Simulation summary

At the DFT-r2SCAN level, the magnesium–nitrogen complex (Mg_Zn–N_O) in InGaZnO4 (P2/m) (cations ordered, O site, first shell of 2 Ga + 2 Zn with mean distance 1.99 Å, m_tot = 2 μB at q = +3 and 1 μB at q = +2, metastable (not lowest-energy) state at q = +3) (remark: one charge is never the lowest (negative U); the pair isn't bound at some charges; one charge would lose its carrier to a band) shows a generalized coordinate change ΔQ, charge states +3/+2 of 3.02 amu^½ Å and a max. atomic displacement, +3/+2 of 0.17 angstrom. At the DD-r2SCAN level, the complex formed by substitutional vanadium on the silicon site and interstitial hydrogen in 4H-SiC (at the k site of Si, total magnetic moment 0 μ_B for q = +2 and 1 μ_B for q = +1) shows a generalized coordinate change ΔQ, charge states +2/+1 of 1.38 amu^½ Å and a max. atomic displacement, +2/+1 of 0.28 angstrom.